Simulation summary

ωB97M-V//ωB97X-D3(BJ) run on gas-phase dissociation EtSH⁺ → CH2SH⁺ + CH3, parent molecule: ethanethiol (remark: not checked against measurements) finished: dissociation energy at 0 K = 1.88 eV
scalar-relativistic CCSD(T) run on isolated neutral Ca–Cs diatomic system, lowest electronic state found, relative to the separate atoms (remark: not checked against measurements) finished: pair potential V(r) at r = 1.5 Å = 37.98 eV, pair potential V(r) at r = 1.6 Å = 28.02 eV, pair potential V(r) at r = 2 Å = 9.104 eV, pair potential V(r) at r = 2.2 Å = 5.588 eV, pair potential V(r) at r = 2.4 Å = 3.599 eV, pair potential V(r) at r = 2.6 Å = 2.458 eV
r2SCAN-D4//ωB97X-D3(BJ) run on gaseous W(OMe)⁺, quintet, cation of: methoxotungsten finished: electronic energy difference (triplet minus quintet) = 0.93 eV
r2SCAN+rVV10 + transition-state theory with a kT/h prefactor run on regular Si-N bond near the interface of Si3N4 on Si(001), 0.5 Å into the Si from interface 1, total charge 0, reaction: Si-N + H2 → Si-H + H-N (remark: one path at one site in one model; not checked against measurements) finished: log10 kf (kf in s⁻¹, ZPE-corrected) at 125 °C = -5.6, log10 kf (kf in s⁻¹, ZPE-corrected) at 400 °C = 2.2, log10(k_rev/s⁻¹) with zero-point energy correction at 125 °C = -3.8, log10(k_rev/s⁻¹) with zero-point energy correction at 400 °C = 3.2
B2GP-PLYP-D3(BJ)//ωB97X-D3(BJ) run on gaseous BEtCl, name: chloro(ethyl)boron finished: adiabatic ionization potential = 6.53 eV
ωB97X-D3(BJ) run on the reactant complex of the gas-phase ligand exchange IrCl(CO)3 + BH3 → IrH(CO)3 + BH2Cl, singlet finished: boron–chlorine distance for the bond that the reaction forms = 3.81 Å, Mayer bond order of the B–Cl bond formed in the reaction = 0.00
r2SCAN on r2SCAN+rVV10 geometries run on bare alpha-Al2O3 (0001), Cl atom (bonded to B, and to Al of the surface; one of 2 alike) of intact adsorbed BCl3, coverage 0.73 per nm² (remark: at best metastable, as a reacted form is lower; a bond of the surface opens) finished: ground-state QTAIM charge of Cl = -0.73 e, Cl Bader charge (core-hole state, incl. hole charge) = 0.00 e, Bader electron gain ΔN of the adsorbate in response to core ionization (overestimates the transferred charge) = 0.17, CLS_max − CLS_min for Cl 2p3/2 over like atoms (initial state) = 0.12 eV
LAK + Boltzmann transport with a constant mean free path run on orthorhombic La3Tl5 in Cmcm, r2SCAN structure, axes b < a < c (remark: not checked against measurements) finished: three-axis average of the transverse orbital MR at a field-mean free path product of 100 T nm = 4.7 %, three-axis average of the transverse orbital MR at a field-mean free path product of 1000 T nm = 89 %, longitudinal Lorentz-force magnetoresistance Δρ/ρ0 (three-axis mean, B × mean free path = 100 T nm) = 1.9 %, longitudinal Lorentz-force magnetoresistance Δρ/ρ0 (three-axis mean, B × mean free path = 1000 T nm) = 26 %
detailed balance with unit sticking on r2SCAN+rVV10//rev-vdW-DF2 run on SiCl2 on W(110) (remark: the same calculation in rev-vdW-DF2 missed its lab check on binding energies; some starts fell apart, so it may be short-lived) finished: log₁₀ of the desorption rate coefficient in s⁻¹ at 200 °C = -20.3, log₁₀ of the desorption rate coefficient in s⁻¹ at 300 °C = -13.9, log₁₀ of the desorption rate coefficient in s⁻¹ at 400 °C = -9.3
PBEsol on HSE06 geometries run on zircon-type hafnium silicate, hydrogen–vacancy defect pair (H_i–Va_O), charge -2, spin 1/2, about C1 symmetry, nucleus: Si with 4 O at 1.58 to 1.64 Å, 3.23 Å from the atom with the most spin (remark: the isotropic part lacks core polarization) finished: Si-29 contact hyperfine constant = -14.1 MHz, ²⁹Si anisotropic hyperfine parameter b (with A∥ = a + 2b) = -1.04 MHz
r2SCAN+rVV10 run on polar orthorhombic (Pca21) Hf0.5Zr0.5O2 with Ti on 6.25% of the cation sites, clamped to the polar phase's (001) plane at +2% biaxial strain, in its own lowest orientation, one quasi-random Hf15Zr15Ti2O64 cell finished: volume per cation site = 34.03 Å³, σin-plane, mean (+ tensile, − compressive) = 5.3 GPa
DFT (LDA) run on rutile TiO2 with 1 Be for Ti and 1 O vacancy in 12 formula units, lowest arrangement found, stress-free, space group P1, the ideal rutile cell's axes a ≤ b (remark: the same calculation in PBEsol on the r2SCAN+rVV10 structure missed its lab check) finished: ε∞,aa = 6.48, relative permittivity at optical frequencies for E ∥ b = 6.46, c-axis electronic dielectric constant = 7.62